Computed values

- W2Mo2S2Te5Se (Pm): PET-OMAD-S+D3(BJ) (machine-learned potential) isotropic shear modulus μ (Hill approximation) 42.25 GPa, VRH Young's modulus 104.9 GPa, highest Γ-point phonon frequency of the simulation cell 397.5 cm-1, mixing energy relative to WMoSSe3 and WMoSTe3 in the Pmn21 structure -6.440 meV/atom, polycrystalline Poisson's ratio ν (Hill average) 0.241
- HfMnGe (P-62m), (10-10) slab, 17.0 Å film: r²SCAN (remark: doubtful: it includes the strain energy of another functional's geometry) specific surface energy 2.43 J m-2
- rubidium fluorosulfite (P21/m), (001) slab, 20.4 Å film: GGA-PBEsol specific surface energy 0.07 J m-2
- Mg3Zn2O5 (R-3m), Sb at the Mg position (site 2 of 2), 1 in 12: GGA-PBE unit-cell edge length a 3.089 angstrom, c-axis length 37.62 angstrom, average distance from the dopant site to its 6 nearest neighbors 2.281 angstrom, lattice volume change on a per-atom basis 5.361 %
- AuAg3, (0001) thin film, about 10 Å thick, with Cu for the outermost Ag: LDA electron work function 4.97 eV
- alpha-quartz germania (P3221), (0001) slab, 11.4 Å film: GGA-PBEsol specific surface energy 0.59 J m-2
- tetragonal WSi2 (I4/mmm), neutral B interstitial, 27-atom cell, from the pure elements: PET-MAD-S 1.6 (machine-learned potential) formation energy E_f 2.73 eV
- Ti2SiGe (C2/m): r²SCAN (remark: doubtful: it includes the strain energy of another functional's geometry) formation energy per atom -0.49 eV per atom
- PdIrGe (Pm): vdW-DF-C09 DOS within ~0.4 eV of E_F 0.610 states/eV per atom
- In2PSb, (11-20) thin film, about 9 Å thick ({110} on the underlying cubic axes), with Bi for the outermost Sb: HSE06 conduction band minimum below the vacuum level 3.46 eV
- TaNbW2O8 (Cmmm): GGA-PBE DOS within ~0.4 eV of E_F 0.363 states/eV per atom
- NbW3S4Se4 (Cm): r²SCAN+D3(BJ) cell volume per atom 19.6 Å³/atom